{"formula": "Ru2NiPtAl4", "sg": "Cmmm", "xc": "GGA-PBEsol", "density of states within about 0.4 eV of the Fermi level [states/eV per atom]": 0.245, "energy of mixing from RuPtAl2 and RuNiAl2 in the P4/mmm structure [meV/atom]": -1.999}